1. La2BiTe in I4_1/amd: r²SCAN+SOC electronic density of states near the Fermi level (within about 0.4 eV) 0.513 states/eV per atom
2. CaPd6In6 in Immm: SCAN+rVV10 (remark: doubtful: it includes the strain energy of another functional's geometry) ΔE_f -0.59 eV atom⁻¹
3. VMoC in P3m1, neutral vacancy on the Mo sublattice, 27-atom cell, chemical potentials of the pure elements: HSE06 (remark: doubtful: it includes the strain energy of another functional's geometry) formation enthalpy 3.69 eV
4. ZrSSe in P3m1, As atom occupying a Se lattice site (site 5 of 5), 1/15 substitution: PET-OMat-S+D3(BJ) (machine-learned potential) substitution energy 2.09 eV
5. Au2Sn3 in P6_3/mmc, neutral vacancy on the Sn sublattice (4-fold site), supercell of 40 atoms, under tin-rich conditions: MACE-MPA-0 (machine-learned potential) formation enthalpy 0.54 eV
6. ZrCd in P4/nmm, (110) face, thickness t = 4.3 Å: r2SCAN specific surface energy 1.32 J m⁻²
7. Rb3Ag3As2 in R-3m: PET-MAD-S 1.6+D3(BJ) (machine-learned potential) modulus of rigidity (Hill average) 9.83 GPa, VRH-averaged elastic modulus E 26.18 GPa, elastic stiffness coefficient c11 40.57 GPa, elastic stiffness coefficient c12 15.57 GPa, elastic stiffness coefficient c13 18.15 GPa, elastic stiffness coefficient c33 49.30 GPa
8. Sb2SSe2 in R-3m, sheet, 2 layers: HSE06+D3 cleavage energy 0.24 J m⁻²
9. orthorhombic TlO4Cl in Pnma, (001) surface, 7.5 Å film: LDA (remark: doubtful: it includes the strain energy of another functional's geometry) specific surface energy 0.13 J m⁻²
10. Nb6WRh in I4/mmm, (100) face, thickness t = 6.8 Å: HSE06 calculated energy gap 0.00 eV
11. BaLa2Pt in R-3m, neutral vacancy on the La sublattice, simulation box of 28 atoms: HSE06 electronic density of states near the Fermi level (within about 0.4 eV) 1.074 states/eV per atom
12. Sb2Se2Te in R3m, Ni atom occupying a Sb lattice site (next to 3 Se and 3 Te), 1/14 substitution: LDA (remark: doubtful: the moment doesn't fit the electron count, so bands are partly filled on this k-mesh) total spin magnetic moment of the cell 0.756 μB, maximum local spin moment 0.406 μB
13. SrRuO3 in I4/mcm, Ge atom occupying an O lattice site (6-fold site), 1/24 substitution: BEEF-vdW electronic density of states near the Fermi level (within about 0.4 eV) 0.423 states/eV per atom, spin polarization near the Fermi level -35.05 %, total spin magnetic moment of the cell 13.98 μB, maximum local spin moment 1.443 μB
14. HfS2 in R-3m, sheet, 3 layers: r²SCAN+D3(BJ) calculated E_g (direct) 2.288 eV
15. SrLaAu3 in Cmcm, (110) face, thickness t = 7.9 Å: r2SCAN mean nearest-neighbour distance 2.929 Å, extent of the slab's atomic coordinates along the surface normal 6.677 Å, smallest interatomic separation 2.756 Å
16. Hf4TiCN4 in I4/m, neutral N vacancy, 30-atom cell: r2SCAN electronic density of states near the Fermi level (within about 0.4 eV) 0.330 states/eV per atom